Simulation summary

formula, symmetry, lab value, functional, result
MgZn2BeTe4, "I-42m, #121", -, r²SCAN+rVV10, mass per unit volume 5.03 g/cm^3; decomposition energy (negative if stable) 19 meV per atom; cohesive energy E_c 2.99 eV atom⁻¹
YSi, "Cmcm, #63", "YSi (BCr type, Cmcm): density 4.54 g/cm³", r²SCAN+rVV10, mass per unit volume 4.40 g/cm^3; decomposition energy (negative if stable) 40 meV per atom; cohesive energy E_c 5.46 eV atom⁻¹; total density of states (TDOS) at E_F 0.45 per eV per atom
MnTa3O6, "C2/m, #12", -, r2SCAN, mass per unit volume 9.87 g/cm^3; decomposition energy (negative if stable) 33 meV per atom; cohesive energy E_c 7.00 eV atom⁻¹; total density of states (TDOS) at E_F 0.25 per eV per atom
RbB5C7N4, P3m1, -, r2SCAN, mass per unit volume 2.39 g/cm^3; decomposition energy (negative if stable) 37 meV per atom; cohesive energy E_c 6.80 eV atom⁻¹